DSH run on tetragonal BaO2 [No. 139], +4.5% shear strain between [001] and [110] (remark: doubtful: differences from other cells or methods may come from unequal k-meshes, smearings or other settings) finished: calculated band gap = 5.46 eV
r²SCAN run on B7N5P2 [I-4m2], at 10 GPa (remark: without LO-TO splitting) finished: top zone-centre optical mode = 1166 cm^-1
HSE06 run on Nb2Pd [No. 140], on the lattice of Nb2Ni (remark: without LO-TO splitting) finished: top zone-centre optical mode = 407 cm^-1
PBEsol run on Ni2Cu3Al3 [No. 189] finished: electron-phonon resistivity at 300 K = 7.7 μΩ-cm